Compound	Functional	Remark	W$_{sep}$ [J m-2]
AlB2-type YSi$_{2}$(11$\bar{2}$0)/rhombohedral Sb$_{2}$TeSe$_{2}$(0001)	r2SCAN+rVV10	this method failed a lab check: work of separation	0.538